Computed values

* a single O adatom on bare GaN(10-10): PBEsol (remark: the same calculation in r2SCAN+rVV10 missed its lab check on barriers) hopping diffusion barrier in the second easiest direction 1.641 eV